Computed values

- amorphous InGaZnO4 surface with an OH density of 6.9 nm⁻², reaction OH* + BuSH → SBu* + H2O (BuSH = butanethiol), 1.16 nm² supercell: r2SCAN+rVV10 (remark: one patch of a glass that a learned potential made; the slab has a lower form) final-state (FS) bond length of the new Ga–S bond 2.77 angstrom